{"compound": "antiperovskite SnLa₃C", "system": "(210) slab", "method": "r²SCAN+rVV10", "work function [eV]": 2.66}